Computed values

| Formula | Symmetry | Theory | Density ρ [g/cm³] | Energy above the convex hull of competing phases [meV/atom] | Cohesive energy per atom [eV per atom] | Density of states at the Fermi level [per eV per atom] |
|---|---|---|---|---|---|---|
| Hg₈Zn₃MoTe₁₂ | P1, no. 1 | r2SCAN+rVV10 | 7.26 | 108 | 2.12 | 0.02 |